Computed values

compound	symmetry	functional	calculated band gap [eV]
potassium silver selenide (KAgSe)	P4/nmm, no. 129	HSE06 hybrid DFT	1.43